First-principles data

| Formula | Case | Functional | Remark | Trap energy ET − EV for the 0/-2 transition, with respect to the a-Si4O5N2 valence band [eV] | Ec − E(0/-2), amorphous Si4O5N2 [eV] |
|---|---|---|---|---|---|
| Sn substituting for Si near the interface between Si4O5N2 and Si(001) | 1.2 Å from interface 2 in a-Si4O5N2, coordinated by 1 N and 3 O | DFT-HSE06 | one site in one model; one charge is only metastable; includes a wider rearrangement of the stack; this method missed its lab check | 4.13 | 1.87 |